Hf5TiMo2N8 in P2/m was studied in DFT-r2SCAN, where its average DOS within approximately ±0.4 eV of the Fermi level equals 0.415 states/eV per atom.

AsNF2 in Cmc21, orthorhombic was studied in r2SCAN+D3(BJ), where its ΔHf equals -1.09 eV atom⁻¹.

A Li dopant on a Ti site (LiTi) in NiAs-type TiS (sublattice concentration 1/18) was studied in HISS, where its average DOS within approximately ±0.4 eV of the Fermi level equals 0.464 states/eV per atom.

Within DFT-r2SCAN, the (100) surface of GdVO4 in I41/amd (3.6 Å film) is found to have an ionization potential (IP) of 7.27 eV.